Within r2SCAN+rVV10, amorphous tantalum zirconium oxide (Zr/(Ta+Zr) = 0.3) (remark: a learned potential made the glass; this method failed its lab check; its conductivities tend to be low) is found to have a Allen-Feldman thermal conductivity (100 K) of 0.382 W/(m K), a Allen-Feldman thermal conductivity (150 K) of 0.523 W/(m K), a Allen-Feldman thermal conductivity (200 K) of 0.625 W/(m K), a Allen-Feldman thermal conductivity (250 K) of 0.700 W/(m K), a Allen-Feldman thermal conductivity (400 K) of 0.827 W/(m K) and a Allen-Feldman thermal conductivity (500 K) of 0.868 W/(m K). amorphous silicon aluminum sodium oxide (Al/(Si+Al+Na) = 0.15, Na/(Si+Al+Na) = 0.12) was studied in r2SCAN+rVV10 (remark: a learned potential made the glass; the cells have voids; this method failed its lab check; its conductivities tend to be low), where its Allen-Feldman thermal conductivity (100 K) equals 0.449 W/(m K), its Allen-Feldman thermal conductivity (150 K) equals 0.621 W/(m K), its Allen-Feldman thermal conductivity (200 K) equals 0.740 W/(m K), its Allen-Feldman thermal conductivity (250 K) equals 0.826 W/(m K), its Allen-Feldman thermal conductivity (400 K) equals 0.979 W/(m K) and its Allen-Feldman thermal conductivity (500 K) equals 1.04 W/(m K). Within r2SCAN+rVV10, amorphous zinc tellurium oxide (Zn/(Zn+Te) = 0.19) (remark: a learned potential made the glass; this method failed its lab check; its conductivities tend to be low) is found to have a Allen-Feldman thermal conductivity (600 K) of 0.581 W/(m K). amorphous aluminum calcium phosphorus oxide (Ca/(Al+Ca+P) = 0.26, P/(Al+Ca+P) = 0.19) was studied in r2SCAN+rVV10 (remark: a learned potential made the glass; this method failed its lab check; its conductivities tend to be low), where its Allen-Feldman thermal conductivity (600 K) equals 1.12 W/(m K). Within r2SCAN+rVV10, amorphous SiC (atomic ratio Si:C = 73:27, mass density 2.223 g cm⁻³) (remark: a learned potential made the glass; this method failed its lab check; its conductivities tend to be low) is found to have a Allen-Feldman thermal conductivity (100 K) of 0.368 W/(m K), a Allen-Feldman thermal conductivity (150 K) of 0.517 W/(m K), a Allen-Feldman thermal conductivity (200 K) of 0.607 W/(m K), a Allen-Feldman thermal conductivity (250 K) of 0.662 W/(m K), a Allen-Feldman thermal conductivity (400 K) of 0.737 W/(m K) and a Allen-Feldman thermal conductivity (500 K) of 0.757 W/(m K). Within r2SCAN+rVV10, amorphous As–Se–S (5 at.% As, 51 at.% Se and 44 at.% S) (remark: a learned potential made the glass; this method failed its lab check; its conductivities tend to be low) is found to have a Allen-Feldman thermal conductivity (600 K) of 0.132 W/(m K). Within r2SCAN+rVV10, amorphous Ge–Sb–Se (42 at.% Ge, 23 at.% Sb and 35 at.% Se) (remark: a learned potential made the glass; this method failed its lab check; its conductivities tend to be low) is found to have a Allen-Feldman thermal conductivity (100 K) of 0.166 W/(m K), a Allen-Feldman thermal conductivity (150 K) of 0.177 W/(m K), a Allen-Feldman thermal conductivity (200 K) of 0.181 W/(m K), a Allen-Feldman thermal conductivity (250 K) of 0.183 W/(m K), a Allen-Feldman thermal conductivity (400 K) of 0.186 W/(m K) and a Allen-Feldman thermal conductivity (500 K) of 0.186 W/(m K). amorphous zinc silicon tungsten oxide (Si/(Zn+Si+W) = 0.3, W/(Zn+Si+W) = 0.12) was studied in r2SCAN+rVV10 (remark: a learned potential made the glass; this method failed its lab check; its conductivities tend to be low), where its Allen-Feldman thermal conductivity (600 K) equals 0.678 W/(m K). Within r2SCAN+rVV10, amorphous LaAlHfZrON (18.2 at.% La, 9.3 at.% Al, 7.6 at.% Hf, 7.2 at.% Zr, 31.1 at.% O and 26.5 at.% N) (remark: a learned potential made the glass; this method failed its lab check; its conductivities tend to be low) is found to have a Allen-Feldman thermal conductivity (100 K) of 0.372 W/(m K), a Allen-Feldman thermal conductivity (150 K) of 0.502 W/(m K), a Allen-Feldman thermal conductivity (200 K) of 0.597 W/(m K), a Allen-Feldman thermal conductivity (250 K) of 0.663 W/(m K), a Allen-Feldman thermal conductivity (400 K) of 0.769 W/(m K) and a Allen-Feldman thermal conductivity (500 K) of 0.801 W/(m K). Within r2SCAN+rVV10, amorphous zirconium silicon hafnium oxide (Zr0.54Si0.35Hf0.11O2) (remark: a learned potential made the glass; this method failed its lab check; its conductivities tend to be low) is found to have a Allen-Feldman thermal conductivity (600 K) of 0.983 W/(m K). amorphous hafnium barium aluminum oxide (Ba/(Hf+Ba+Al) = 0.18, Al/(Hf+Ba+Al) = 0.16) was studied in r2SCAN+rVV10 (remark: a learned potential made the glass; this method failed its lab check; its conductivities tend to be low), where its Allen-Feldman thermal conductivity (600 K) equals 0.794 W/(m K). amorphous (Hf0.56Zr0.44)O2 was studied in r2SCAN+rVV10 (remark: a learned potential made the glass; this method failed its lab check; its conductivities tend to be low), where its Allen-Feldman thermal conductivity (100 K) equals 0.427 W/(m K), its Allen-Feldman thermal conductivity (150 K) equals 0.604 W/(m K), its Allen-Feldman thermal conductivity (200 K) equals 0.737 W/(m K), its Allen-Feldman thermal conductivity (250 K) equals 0.832 W/(m K), its Allen-Feldman thermal conductivity (400 K) equals 0.983 W/(m K) and its Allen-Feldman thermal conductivity (500 K) equals 1.03 W/(m K). amorphous Si–Te (21 at.% Si and 79 at.% Te) was studied in r2SCAN+rVV10 (remark: a learned potential made the glass; this method failed its lab check; its conductivities tend to be low), where its Allen-Feldman thermal conductivity (100 K) equals 0.107 W/(m K), its Allen-Feldman thermal conductivity (150 K) equals 0.111 W/(m K), its Allen-Feldman thermal conductivity (200 K) equals 0.113 W/(m K), its Allen-Feldman thermal conductivity (250 K) equals 0.114 W/(m K), its Allen-Feldman thermal conductivity (400 K) equals 0.115 W/(m K) and its Allen-Feldman thermal conductivity (500 K) equals 0.116 W/(m K). amorphous Ge–Te–Se (6 at.% Ge, 60 at.% Te and 34 at.% Se) was studied in r2SCAN+rVV10 (remark: a learned potential made the glass; this method failed its lab check; its conductivities tend to be low), where its Allen-Feldman thermal conductivity (100 K) equals 0.125 W/(m K), its Allen-Feldman thermal conductivity (150 K) equals 0.129 W/(m K), its Allen-Feldman thermal conductivity (200 K) equals 0.130 W/(m K), its Allen-Feldman thermal conductivity (250 K) equals 0.131 W/(m K), its Allen-Feldman thermal conductivity (400 K) equals 0.132 W/(m K) and its Allen-Feldman thermal conductivity (500 K) equals 0.132 W/(m K). amorphous ITO (Sn:In = 73:27) was studied in r2SCAN+rVV10 (remark: a learned potential made the glass; this method failed its lab check; its conductivities tend to be low), where its Allen-Feldman thermal conductivity (600 K) equals 0.951 W/(m K). Within r2SCAN+rVV10, amorphous aluminum zirconium tantalum oxide (Zr/(Al+Zr+Ta) = 0.39, Ta/(Al+Zr+Ta) = 0.05) (remark: a learned potential made the glass; this method failed its lab check; its conductivities tend to be low) is found to have a Allen-Feldman thermal conductivity (600 K) of 1.34 W/(m K). amorphous titanium silicon niobium oxide (Si/(Ti+Si+Nb) = 0.09, Nb/(Ti+Si+Nb) = 0.07) was studied in r2SCAN+rVV10 (remark: a learned potential made the glass; this method failed its lab check; its conductivities tend to be low), where its Allen-Feldman thermal conductivity (600 K) equals 1.39 W/(m K). amorphous hafnium lead silicon oxide (Pb/(Hf+Pb+Si) = 0.25, Si/(Hf+Pb+Si) = 0.1) was studied in r2SCAN+rVV10 (remark: a learned potential made the glass; this method failed its lab check; its conductivities tend to be low), where its Allen-Feldman thermal conductivity (100 K) equals 0.306 W/(m K), its Allen-Feldman thermal conductivity (150 K) equals 0.415 W/(m K), its Allen-Feldman thermal conductivity (200 K) equals 0.499 W/(m K), its Allen-Feldman thermal conductivity (250 K) equals 0.559 W/(m K), its Allen-Feldman thermal conductivity (400 K) equals 0.656 W/(m K) and its Allen-Feldman thermal conductivity (500 K) equals 0.686 W/(m K). amorphous Zn52In29Si19 oxide was studied in r2SCAN+rVV10 (remark: a learned potential made the glass; this method failed its lab check; its conductivities tend to be low), where its Allen-Feldman thermal conductivity (100 K) equals 0.412 W/(m K), its Allen-Feldman thermal conductivity (150 K) equals 0.523 W/(m K), its Allen-Feldman thermal conductivity (200 K) equals 0.595 W/(m K), its Allen-Feldman thermal conductivity (250 K) equals 0.644 W/(m K), its Allen-Feldman thermal conductivity (400 K) equals 0.721 W/(m K) and its Allen-Feldman thermal conductivity (500 K) equals 0.745 W/(m K). amorphous tantalum aluminum yttrium oxide (Al/(Ta+Al+Y) = 0.17, Y/(Ta+Al+Y) = 0.12) was studied in r2SCAN+rVV10 (remark: a learned potential made the glass; this method failed its lab check; its conductivities tend to be low), where its Allen-Feldman thermal conductivity (100 K) equals 0.356 W/(m K), its Allen-Feldman thermal conductivity (150 K) equals 0.482 W/(m K), its Allen-Feldman thermal conductivity (200 K) equals 0.571 W/(m K), its Allen-Feldman thermal conductivity (250 K) equals 0.637 W/(m K), its Allen-Feldman thermal conductivity (400 K) equals 0.750 W/(m K) and its Allen-Feldman thermal conductivity (500 K) equals 0.788 W/(m K). amorphous Ge–Se (9 at.% Ge and 91 at.% Se) was studied in r2SCAN+rVV10 (remark: a learned potential made the glass; this method failed its lab check; its conductivities tend to be low), where its Allen-Feldman thermal conductivity (600 K) equals 0.129 W/(m K). amorphous Ge38As7Se55 was studied in r2SCAN+rVV10 (remark: a learned potential made the glass; this method failed its lab check; its conductivities tend to be low), where its Allen-Feldman thermal conductivity (600 K) equals 0.183 W/(m K). Within r2SCAN+rVV10, amorphous HfAlON (27.2 at.% Hf, 11.1 at.% Al, 43.2 at.% O and 18.5 at.% N) (remark: a learned potential made the glass; this method failed its lab check; its conductivities tend to be low) is found to have a Allen-Feldman thermal conductivity (600 K) of 0.988 W/(m K). Within r2SCAN+rVV10, amorphous tantalum germanium oxide (Ge/(Ta+Ge) = 0.05) (remark: a learned potential made the glass; this method failed its lab check; its conductivities tend to be low) is found to have a Allen-Feldman thermal conductivity (600 K) of 0.760 W/(m K).